Compound, Symmetry, Case, Method, Remark, Result
the gas-phase reaction ZrCpMe3 → ZrCpMe2 + Me, -, -, a collision-limit estimate on ωB97M-V//PBE0-D3(BJ), not checked against measurements, "maximum possible log10 k∞ at 200 °C, k∞ in s⁻¹ -15.5; maximum possible log10 k∞ at 300 °C, k∞ in s⁻¹ -9.7; maximum possible log10 k∞ at 400 °C, k∞ in s⁻¹ -5.6"
"InMe3 adsorbed on bare Si(100), with buckled dimers (p(2×2))", -, "coverage 0.85 per nm², intact", r2SCAN+rVV10, "at best metastable, as a reacted form is lower in r2SCAN+rVV10", shortest bond length between an In atom of the adsorbate and an Si atom of the surface 2.83 Å; largest change in In–C bond distance upon adsorption 0.038 Å
amorphous In-Ga-Zn oxide (In:Ga:Zn = 4:1:1), -, "In atom (with a share of the trapped electrons; neighbours O at 2.10, 2.17, 2.24 and 2.29 Å; nearest metal In at 2.92 Å; 1.67 Å from the defect) at an O vacancy holding one H (charge -1; as H on metal; the missing O was bonded to 3 In and 1 Ga; nearest metals In at 1.6 Å, In at 1.7 Å, In at 2.5 Å, In at 3.3 Å and In at 3.4 Å)", LAK on r2SCAN geometries, "such values missed their lab check, which had only other elements; a learned potential made the glass; it may ionize in a larger cell; metals trap two of the electrons, and in HSE06 such forms are almost never as stable as charge +1; the sign means little, as η is near 1", C_Q(¹¹⁵In) -255 MHz; η (EFG) 0.99
amorphous In-Ga-Zn-O (In:Ga:Zn = 2:2:1), -, "In atom (bonded to 6 O at 2.10 to 2.27 Å), defect-free, quenched sample 8", r2SCAN with semicore states, "such values missed their lab check, which had only other elements; a learned potential made the glass", C_Q(¹¹⁵In) 201 MHz
gas-phase ion-pair formation e⁻ + Ni(EtCp)H → Ni(EtCp)⁺ + H⁻ + e⁻, -, -, B2GP-PLYP-D3(BJ)//ωB97X-D3(BJ), not checked against measurements; a ground state's spin is unsure, thermodynamic threshold (T = 0 K) 8.93 eV
*TiI3 → *TiI2 + *I on the N/Ti-terminated TiN(100) facet, -, -, r2SCAN+rVV10//rev-vdW-DF2, the same calculation in rev-vdW-DF2 missed its lab check; the saddle has no imaginary mode on a rigid slab, transition-state energy relative to the adsorbed reactant 0.60 eV
AlSb, -, substitutional chromium on the aluminum site (Cr_Al), r2SCAN+rVV10, -, QTAIM charge of the Cr atom with the defect in the +1 charge state 0.81 e; QTAIM charge of the Cr atom with the defect in the 0 charge state 0.79 e; QTAIM charge of the Cr atom with the defect in the -1 charge state 0.73 e; QTAIM charge of the Cr atom with the defect in the -2 charge state 0.59 e
"stack of 3 WSe2 monolayers arranged AbA, BcB, CaC from bottom to top", -, "sites lettered from the bottom, anions in capitals, doped by two symmetric gates, carriers at 300 K, atoms held fixed", rev-vdW-DF2, not checked against measurements; rough if the carriers fill a light pocket, Fermi level measured upward from the valence band edge for a 2D hole concentration of 3×10¹³ cm⁻² -62 meV; Fermi level measured upward from the valence band edge for a 2D hole concentration of 1×10¹³ cm⁻² -9 meV; Fermi level measured upward from the valence band edge for a 2D hole concentration of 0.3×10¹³ cm⁻² 31 meV; Fermi level relative to the conduction band minimum at an electron density of 0.3×10¹³ cm⁻² -67 meV; Fermi level relative to the conduction band minimum at an electron density of 1×10¹³ cm⁻² -33 meV; Fermi level relative to the conduction band minimum at an electron density of 3×10¹³ cm⁻² 2 meV
clean molybdenum (110) surface, -, "tetrakis(dimethylamido)hafnium adsorbed on a full inhibitor layer of bis(dimethylamino)dimethylsilane (bound by SiMe2(NMe2)2 → SiC6H17N2* + ½ H2; 2.0 per nm²), less one molecule per cell,, 1.54 nm² cell", r2SCAN+rVV10, "the inhibitors move aside, over an unknown barrier", nearest-neighbour distance from the molecule's N to surface Mo 2.28 Å; nearest-neighbour distance from the molecule's Hf to surface Mo 3.09 Å; Hf height of the precursor above the pristine layer's top heavy atom -1.8 Å; net Bader charge on the adsorbed molecule -0.36 e
SiHCl* → SiCl* + H* on Rh(211), -, -, harmonic transition-state theory on optB88-vdW//rev-vdW-DF2, the same calculation in rev-vdW-DF2 missed its lab check on barriers, "log10 k_fwd (s⁻¹) at 200 °C 11.4; log10 k_fwd (s⁻¹) at 300 °C 11.7; log10 k_fwd (s⁻¹) at 400 °C 11.9; log10 of the reverse rate constant in s⁻¹ at 300 °C, per site at unit coverages 0.6"
wurtzite GaN, P63mc, "interstitial Co, charge +2, spin 3/2, about C3v symmetry, nucleus: Ga with 4 N at 1.90 to 2.02 Å and 1 Co at 2.58 Å, 2.58 Å from the atom with the most spin, mean of 3 alike", PBEsol on HSE06 geometries, -, Voronoi spin population of the atom -0.001 electrons
Mo_4/m-HfO2(-111) (clean surface), -, "lowest form found, unreacted with the surface", HSE06+D3(BJ)//r2SCAN+rVV10, the same calculation in r2SCAN+rVV10 missed its lab check; rests on an intact structure that is metastable against reacting with the surface; the program warned about an electronic state, energy released per atom when isolated adatoms aggregate into the cluster (positive if exothermic) 2.00 eV
a-InZnO (In:Zn = 1:1), -, "Zn atom (bonded to 4 O; 3.13 Å from the defect) at an O vacancy holding one H (charge +1; as H on metal; the missing O was bonded to 4 In; nearest metals In at 2.1 Å, In at 2.2 Å, In at 2.8 Å, Zn at 3.2 Å and In at 3.2 Å)", HSE06 on r2SCAN geometries, such values missed their lab check; a learned potential made the glass; includes a lasting rearrangement of the glass, ⁶⁷Zn quadrupolar coupling constant C_Q 20.6 MHz
gaseous AlH2(CF3), -, name: dihydrido(trifluoromethyl)aluminium, B2GP-PLYP-D3(BJ)//ωB97X-D3(BJ), -, IE_v 11.44 eV
"SiH2(NHtBu)2 adsorbed on Ru(0001), with a full layer of H in fcc hollows", -, "coverage 0.63 per nm², intact", rev-vdW-DF2, "at best metastable, as a reacted form is lower in r2SCAN+rVV10", shortest bond length between an H atom of the adsorbate and an Ru atom of the surface 1.67 Å
thermal ALD of Ir on Ir(111) using Ir(acac)(CO)2 and N2O, -, "doses: 10 Pa for 2 s then 100 Pa for 10 s, with 5 s purges, acac: acetylacetonate", a mean-field microkinetic model on r2SCAN+rVV10//rev-vdW-DF2 (worse than guessing on published processes), "this model missed its lab check; the model has no sink for the precursor's carbon, so any that stays limits growth", "lower bound of the atomic layer deposition temperature window, scanned over 50–400 °C 300 °C"
wurtzite GaN with Y on 33.3% of the cation sites, -, "(0001) film at +1% biaxial strain, one quasi-random Ga32Y16N48 cell", r²SCAN, not checked against measurements, piezoelectric coupling coefficient kt^2 11.9 %
a-GaZnO (Ga:Zn = 1:2), -, "Ga atom (bonded to 5 O; 3.50 Å from the defect) at interstitial H (charge -1; as H on metal; nearest metals Ga at 1.6 Å, Zn at 1.8 Å, Zn at 2.8 Å, Ga at 2.9 Å and Ga at 2.9 Å)", HSE06 on r2SCAN geometries, "such values missed their lab check; a learned potential made the glass; usually not the lowest form at this charge; the sign means little, as η is near 1", ⁷¹Ga NMR quadrupolar coupling parameter C_Q -21.3 MHz
"wurtzite AlN with Y on 25% of the cation sites, with the dopants confined to every second basal plane", -, "stress-free, Al36Y12N48 cell", HSE06, -, ε⊥(0) relative to c at fixed strain 9.97; static dielectric tensor component ε33 at fixed strain 10.44
crystalline germanium (Fd-3m) with 6.8×10²⁰ cm⁻³ of boron impurities occupying 1.56% of the lattice sites, -, "periodic array of neutral dopants, at the undoped r2SCAN lattice, no spin-orbit coupling, conduction band edge taken at L", TASK on r2SCAN geometries, the same calculation in HSE06 missed its lab check; the band edge that is followed isn't the host's outermost in this method, theoretical dopant-induced band-gap change ΔEg between host-derived band edges -0.038 eV
wurtzite AlN with B on 6.25% of the cation sites, -, "stress-free, one quasi-random Al45B3N48 cell, single domain", PBEsol, not checked against measurements, stiffness matrix element C11 390 GPa; stiffness matrix element C12 139 GPa; stiffness matrix element C13 110 GPa; stiffness matrix element C33 367 GPa; stiffness matrix element C44 115 GPa
"process e⁻ + Si(CF3)Cl2 → SiCl2 + CF3⁻ (dissociative attachment, gas phase)", -, -, PBE0-D3(BJ)//ωB97X-D3(BJ), not checked against measurements, thermodynamic threshold (T = 0 K) 0.24 eV
quartz (SiO2), P3221, "complex of substitutional aluminum on the silicon site and substitutional aluminum on the silicon site (Al_Si–Al_Si), charge -1, spin 1/2, about C1 symmetry, nucleus: Si with 4 O at 1.58 to 1.62 Å, 3.92 Å from the atom with the most spin", HSE06, the isotropic part lacks core polarization, ²⁹Si a_iso 1.00 MHz; anisotropic HF interaction constant b for ²⁹Si (defined by A∥ = a + 2b) -0.40 MHz
A-type La2O3, -, substitutional cadmium on the lanthanum site (Cd_La), HSE06, r2SCAN misplaces the host's 4f levels; the host's gap may be too narrow; not checked against measurements, trap level Et − Ev (+1/-1) 1.28 eV; trap depth Ec − Et (+1/-1) 3.99 eV; trap level Et − Ev (-1/-3) 4.27 eV; trap depth Ec − Et (-1/-3) 1.00 eV